Simulation summary

crystal & symmetry & case & method & result \\
\hline
Pb2Sn2SeS2Te & Pmmm & - & MACE-MPA-0 (machine-learned potential) & highest zone-centre vibration of the computed cell 198.8 cm⁻¹ \\
La3CuGa2 & P4/mmm & - & PET-OMat-S (machine-learned potential) & highest zone-centre vibration of the computed cell 158.4 cm⁻¹ \\
In2Ga2Al2Sb5As & P1 & - & HSE06 & highest zone-centre vibration of the computed cell 328.0 cm⁻¹; energy of mixing from InGaAlAs3 and InGaAlSb3 in the Cc structure 8.331 meV/atom \\
Mg3NiO4 & Pm-3m & -3% [110] uniaxial strain & MACE-MPA-0+D3(BJ) (machine-learned potential) & highest zone-centre vibration of the computed cell 555.4 cm⁻¹; energy relative to the unstrained cell 7.707 meV/atom; uniaxial stress, positive in tension -9.034 GPa \\
Sr2Tl3GaP4 & Cm & - & r2SCAN & highest zone-centre vibration of the computed cell 292.9 cm⁻¹; energy of mixing from SrGa2P2 and SrTl2P2 in the R-3m structure 10.72 meV/atom \\
Mg4BrClI6 & Cm & - & HSE06+D3 & highest zone-centre vibration of the computed cell 280.2 cm⁻¹; energy of mixing from Mg2BrI3 and Mg2ClI3 in the Pm structure 0.009 meV/atom \\
LuSbO4 & C2/c & - & r2SCAN & highest zone-centre vibration of the computed cell 747.7 cm⁻¹ \\
Sc2MnRu2Sn & C2/m & - & PET-OMat-S (machine-learned potential) & highest zone-centre vibration of the computed cell 269.1 cm⁻¹; energy of mixing from Sc2Ru3Sn and Sc2Mn3Sn in the P-3m1 structure -46.84 meV/atom \\
LaYO4 & P1 & - & HSE06 & highest zone-centre vibration of the computed cell 911.6 cm⁻¹; energy of mixing from LaO2 and YO2 in the Amm2 structure 12.41 meV/atom \\
K2OsO2Br4 & I4/mmm & - & MACE-MPA-0+D3(BJ) (machine-learned potential) & highest zone-centre vibration of the computed cell 898.7 cm⁻¹ \\
Cu2AlGaCl8 & C2 & - & r2SCAN & highest zone-centre vibration of the computed cell 486.4 cm⁻¹; energy of mixing from CuGaCl4 and CuAlCl4 in the I-4 structure -0.017 meV/atom \\
SrZrAsPO8 & Cm & - & MACE-MPA-0 (machine-learned potential) & highest zone-centre vibration of the computed cell 1091 cm⁻¹ \\